Calculated properties

Calculations on a lithium substitutional on silver in Ca2AgAl7 intermetallic (space group P4mm) (1 in 4) with DFT-LDA (remark: doubtful: it includes the strain energy of another functional's geometry) yield a ΔE_sub of 0.66 eV.
Calculations on S substituting for O (next to 1 H and 1 P) in ferroelectric RbH2PO4 (space group Fdd2) (1 in 16) with DFT (PBEsol) yield a ΔE_sub of 3.16 eV.
With MACE-MPA-0+D3(BJ) (machine-learned potential), we obtain for a germanium substitutional on aluminum (site 2 of 3) in InAl3P3As (space group P1) (1 in 12) a ΔE_sub of 1.22 eV.
Calculations on a zirconium substitutional on molybdenum in MoP (molybdenum phosphide) (space group P3m1) (1 in 18) with SOGGA (remark: doubtful: it includes the strain energy of another functional's geometry) yield a ΔE_sub of -0.65 eV.
With DFT (PBEsol), we obtain for La substituting for Ca in CaYNi2As2 (space group P-3m1) (1 in 4) a ΔE_sub of -0.75 eV.
With DFT-LDA, we obtain for a phosphorus substitutional on sulfur in Al2SSe2 (space group I4_1md) (1 in 6) (remark: doubtful: it includes the strain energy of another functional's geometry) a ΔE_sub of 2.76 eV.
Calculations on a barium substitutional on lanthanum in LaScGa2 intermetallic (space group P4/mmm) (1 in 8) with SevenNet-0 (machine-learned potential) yield a ΔE_sub of 0.90 eV.
Calculations on a phosphorus substitutional on oxygen (3-fold site) in fergusonite lutetium tantalate (space group C2/c) (1 in 16) with DFT (PBEsol) yield a ΔE_sub of 7.60 eV.
Calculations on a gallium substitutional on cobalt in Fe7Co intermetallic (space group Pmmm) (1 in 4) with r2SCAN meta-GGA (remark: doubtful: it includes the strain energy of another functional's geometry) yield a ΔE_sub of 0.00 eV.
Calculations on a phosphorus substitutional on silicon (site 6 of 6) in SnGe3Si6 (space group R3m) (1 in 42) with r2SCAN meta-GGA (remark: doubtful) yield a ΔE_sub of 0.50 eV.
Calculations on Si substituting for N (6-fold site) in CaTiN2 (space group Pmmn) (1 in 16) with r2SCAN+D3(BJ) yield a ΔE_sub of 5.02 eV.
With DFT (PBEsol), we obtain for an indium substitutional on antimony in calcium palladium antimonide (Ca2Pd6Sb3) (space group P31m) (1 in 9) a ΔE_sub of 0.72 eV.